Simulation summary

r²SCAN run on calcium tellurate in P2/c, V_O⁰ finished: vacancy-induced change in total magnetic moment = 0.00 Bohr magnetons